DFT results

Calculations on the gas-phase electron–ScH2 collision process yielding the ScH⁺ fragment ion, a neutral H atom and 2 free electrons with ωB97M-V//ωB97X-D3(BJ) (remark: not checked against measurements) yield a thermodynamic energy threshold E_thr at 0 K of 8.96 eV. Calculations on the gas-phase dissociative electron attachment e⁻ + AlCl(NEtMe) → Al(NEtMe) + Cl⁻ with r2SCAN-D4//ωB97X-D3(BJ) (remark: not checked against measurements) yield a thermodynamic energy threshold E_thr at 0 K of 0.07 eV. Calculations on the gas-phase dissociative ionization e⁻ + Hmmp → (CH3)2COH⁺ + CH2OMe + 2 e⁻ (parent molecule: 1-methoxy-2-methyl-2-propanol) with CCSD(T)//ωB97X-D3(BJ) yield a thermodynamic energy threshold E_thr at 0 K of 9.79 eV. With ωB97M-V//ωB97X-D3(BJ), we obtain for the gas-phase ion-pair formation e⁻ + ZnMeEt → ZnMe⁻ + C2H5⁺ + e⁻ (remark: not checked against measurements) a thermodynamic energy threshold E_thr at 0 K of 10.07 eV. Calculations on the dissociative (e,2e) ionization of gas-phase SiH3(OH) to OH⁺ and neutral SiH3 with ωB97M-V//ωB97X-D3(BJ) (remark: not checked against measurements) yield a thermodynamic energy threshold E_thr at 0 K of 18.23 eV. With r2SCAN-D4//ωB97X-D3(BJ), we obtain for the gas-phase dissociative ionization e⁻ + SiMe2(NCO) → SiMe(NCO) + CH3⁺ + 2 e⁻ (remark: not checked against measurements) a thermodynamic energy threshold E_thr at 0 K of 12.67 eV. With PBE0-D3(BJ)//ωB97X-D3(BJ), we obtain for the gas-phase electron–GeHFCl collision process yielding the GeHCl⁺ fragment ion, a neutral F atom and 2 free electrons (remark: not checked against measurements) a thermodynamic energy threshold E_thr at 0 K of 13.08 eV. With ωB97M-V//ωB97X-D3(BJ), we obtain for the gas-phase dissociative electron attachment e⁻ + WO2(NEtMe)2 → WO(NEtMe)2⁻ + O (remark: not checked against measurements) a thermodynamic energy threshold E_thr at 0 K of 6.71 eV. With ωB97M-V//ωB97X-D3(BJ), we obtain for Cl atom elimination from ReO2Cl2 upon gas-phase electron capture to leave the ReO2Cl⁻ anion (remark: not checked against measurements) a thermodynamic energy threshold E_thr at 0 K of 0.61 eV. With r2SCAN-D4//ωB97X-D3(BJ), we obtain for the gas-phase dissociative ionization e⁻ + SiF(OMe)2 → Si(OMe)2 + F⁺ + 2 e⁻ (remark: not checked against measurements) a thermodynamic energy threshold E_thr at 0 K of 22.30 eV. Calculations on dissociative ionization of gaseous SiCl(OSiH3) to SiCl⁺ + SiH3O + 2e⁻ by electron impact with CCSD(T)//ωB97X-D3(BJ) (remark: not checked against measurements) yield a thermodynamic energy threshold E_thr at 0 K of 12.84 eV. With ωB97M-V//ωB97X-D3(BJ), we obtain for the gas-phase dissociative electron attachment e⁻ + ZrCpCl → ZrCp + Cl⁻ (remark: not checked against measurements; a ground state's spin is unsure) a thermodynamic energy threshold E_thr at 0 K of 2.05 eV. With r2SCAN-D4//ωB97X-D3(BJ), we obtain for the gas-phase dissociative electron attachment e⁻ + HfH(iPr)3 → Hf(iPr)3⁻ + H (remark: not checked against measurements) a thermodynamic energy threshold E_thr at 0 K of 3.10 eV. With CCSD(T)//ωB97X-D3(BJ), we obtain for the gas-phase electron–WOCl collision process yielding the WCl⁺ fragment ion, a neutral O atom and 2 free electrons (remark: not checked against measurements; some of this molecule's thresholds have a large triples correction) a thermodynamic energy threshold E_thr at 0 K of 15.53 eV. Calculations on the gas-phase dissociative ionization e⁻ + MoCp(CO)2 → MoCp(CO) + CO⁺ + 2 e⁻ with B2GP-PLYP-D3(BJ)//ωB97X-D3(BJ) (remark: not checked against measurements; a ground state's spin is unsure; spin-contaminated) yield a thermodynamic energy threshold E_thr at 0 K of 16.23 eV. Calculations on the electron-induced heterolytic dissociation Ir(SiH3)(CO)3 → Ir(SiH3)(CO)2⁻ + CO⁺ in the gas phase with ωB97M-V//ωB97X-D3(BJ) (remark: not checked against measurements) yield a thermodynamic energy threshold E_thr at 0 K of 14.12 eV. Calculations on the gas-phase ion-pair formation e⁻ + Mg(iPr)Cl → Mg(iPr)⁺ + Cl⁻ + e⁻ with r2SCAN-D4//ωB97X-D3(BJ) (remark: not checked against measurements) yield a thermodynamic energy threshold E_thr at 0 K of 7.58 eV. Calculations on the electron-induced dipolar dissociation of gaseous AlClBr into Cl⁻ and AlBr⁺ with CCSD(T)//ωB97X-D3(BJ) (remark: not checked against measurements) yield a thermodynamic energy threshold E_thr at 0 K of 8.52 eV. With r2SCAN-D4//ωB97X-D3(BJ), we obtain for the dissociative (e,2e) ionization of gas-phase As(NH2)2 to NH2⁺ and neutral As(NH2) (remark: not checked against measurements; a ground state's spin is unsure) a thermodynamic energy threshold E_thr at 0 K of 13.80 eV. With r2SCAN-D4//ωB97X-D3(BJ), we obtain for the capture of a free electron by vapor-phase BBr3(CO) with dissociation to BBr3⁻ + CO (remark: not checked against measurements) a thermodynamic energy threshold E_thr at 0 K of -0.77 eV. With CCSD(T)//ωB97X-D3(BJ), we obtain for the gas-phase electron–TaF3Cl2 collision process yielding the TaF3Cl⁺ fragment ion, a neutral Cl atom and 2 free electrons (remark: not checked against measurements) a thermodynamic energy threshold E_thr at 0 K of 11.64 eV. With ωB97M-V//ωB97X-D3(BJ), we obtain for the FeI + I⁻ channel of DEA to gaseous FeI2 (remark: not checked against measurements; a ground state's spin is unsure) a thermodynamic energy threshold E_thr at 0 K of 0.50 eV. With B2GP-PLYP-D3(BJ)//ωB97X-D3(BJ), we obtain for the gas-phase dissociative ionization e⁻ + RuCl2(CO)4 → RuCl2(CO)3 + CO⁺ + 2 e⁻ (remark: not checked against measurements) a thermodynamic energy threshold E_thr at 0 K of 15.24 eV. With PBE0-D3(BJ)//ωB97X-D3(BJ), we obtain for the gas-phase dissociative electron attachment e⁻ + Ga(NHMe)3 → Ga(NHMe)2 + NHMe⁻ (remark: not checked against measurements) a thermodynamic energy threshold E_thr at 0 K of 3.06 eV.